DFT results

Within HSE06, Lu₂Fe₂O₃Se₂ in I4/mmm, no. 139 (remark: doubtful: it includes the strain energy of another functional's geometry) is found to have an enthalpy of formation of -2.18 eV/atom.
BaSn₂Te₃ in P3̄m1, no. 164 (P3m1 order with 33% unlike pairs) was studied in PET-OMAD-S (machine-learned potential), where its enthalpy of formation equals -0.73 eV/atom.
Na₂MgCuF₆ in R3, no. 146 was studied in SevenNet-0 (machine-learned potential), where its enthalpy of formation equals -2.56 eV/atom.
Zr₃TiO₈ in P4̄3m, no. 215 was studied in WC (remark: doubtful: it includes the strain energy of another functional's geometry), where its enthalpy of formation equals -3.43 eV/atom.
Within PBEsol, VNi₅ in C2/m, no. 12 is found to have an enthalpy of formation of -0.18 eV/atom.
Sr₈TiRuO₁₂ in R3̄, no. 148 was studied in PBEsol, where its enthalpy of formation equals -2.72 eV/atom.
Within SevenNet-0 (machine-learned potential), SrIn4Ge3 in P4/mmm is found to have an enthalpy of formation of -0.16 eV/atom.
PtCu in Pmmn, no. 59 was studied in PET-OMat-S (machine-learned potential), where its enthalpy of formation equals -0.11 eV/atom.
Zn3InAlSe6 in R3 was studied in HSE06, where its enthalpy of formation equals -0.85 eV/atom.
RbRuO₃ in P2₁/c, no. 14 was studied in r2SCAN (remark: not the ground state; doubtful: it includes the strain energy of another functional's geometry), where its enthalpy of formation equals -1.39 eV/atom.
Within PBEsol, HfTiAsSb in P3m1, no. 156 (P3m1 order with 12% unlike pairs) is found to have an enthalpy of formation of -0.73 eV/atom.
NaCoCl₃ in Cmc2₁, no. 36 was studied in r2SCAN+D3(BJ), where its enthalpy of formation equals -1.46 eV/atom.